Computed values

| Compound | System | Theory | Donor level (1+/0) above E$_{v}$ [eV] | Donor level (1+/0) below E$_{c}$ [eV] |
|---|---|---|---|---|
| monoclinic gallium sesquioxide | substitutional cadmium on the gallium site (Cd$_{\mathrm{Ga}}$), at the Ga site with 6 O neighbors (average distance 2.00 Å), spin moment 2 μB in the +1 charge state and 1 μB in the 0 charge state | HSE06 hybrid DFT | 0.57 | 3.64 |